Computed values

- clean Co(0001), surface Co atom (bonded to 9 Co, and to O of the adsorbate; 0.1 Å above the adsorbate-free surface's top heavy atom) beside the adsorbed product of the step OMe* → H2C=O* + H* (earlier: OMe is adsorbed alone), areal coverage of 1.19 per square nanometer: RPBE ΔSCF on r2SCAN+rVV10 geometries (remark: its calibration, in a metal, may not carry over; the product may have lower forms; about the mean of a spin-split line) Co 2p3/2 BE (vs. E$_F$, one-point calibration to experiment) 778.19 eV
- pristine CoSi$_2$(111) terminated by a complete Si–Co–Si triple layer, surface Co atom (bonded to 7 Si, and to I of the adsorbate; 0.5 Å below the adsorbate-free surface's top heavy atom; one of 2 alike) beside intact adsorbed HfI4, areal coverage of 0.91 per square nanometer: RPBE ΔSCF on r2SCAN+rVV10 geometries (remark: its lab check passed, but had no case like this; its calibration, in a metal, may not carry over; at best metastable, as a reacted form is lower) Co 2p3/2 BE (vs. E$_F$, one-point calibration to experiment) 778.36 eV